a-HfO2 covered by Cr3Sn by DFT-r2SCAN (remark: a learned potential made the glass) → separated-electrode WF 4.388 eV, work of separation with slabs frozen at the interface geometry 0.633 J m-2
a-HfSiO4 covered by NbTl by DFT-r2SCAN (remark: a learned potential made the glass) → separated-electrode WF 3.831 eV, work of separation with slabs frozen at the interface geometry 0.254 J m-2
crystalline CrMo on amorphous ZrO2 with 2 O/nm² between them by DFT-r2SCAN (remark: a learned potential made the glass) → separated-electrode WF 4.623 eV, work of separation with slabs frozen at the interface geometry 3.354 J m-2
a-Al2O3 covered by SbW by DFT-r2SCAN (remark: a learned potential made the glass) → separated-electrode WF 4.415 eV, work of separation with slabs frozen at the interface geometry 0.178 J m-2
a-HfSiO4 covered by crystalline VYN2, interfacial oxygen 2 nm⁻² by DFT-r2SCAN (remark: a learned potential made the glass) → separated-electrode WF 3.327 eV, work of separation with slabs frozen at the interface geometry 2.475 J m-2
a-HfO2 covered by crystalline HfNb, interfacial oxygen 2 nm⁻² by DFT-r2SCAN (remark: a learned potential made the glass) → separated-electrode WF 4.235 eV, work of separation with slabs frozen at the interface geometry 3.720 J m-2
a-ZrO2 covered by largely disordered Hf3Ir, interfacial oxygen 4.5 nm⁻² by DFT-r2SCAN (remark: a learned potential made the glass) → separated-electrode WF 4.176 eV
Tl on amorphous Al2O3 by DFT-r2SCAN (remark: a learned potential made the glass) → separated-electrode WF 3.441 eV, work of separation with slabs frozen at the interface geometry 0.296 J m-2